- Sn3C3Si2 (space group P3m1): SevenNet-l3i5 (machine-learned potential) formation enthalpy 0.27 eV/atom